DFT results

Compound, Space group, Theory, Cell volume per atom [A^3/atom]
TiMoCo4, No. 216, GGA-PBEsol, 11.6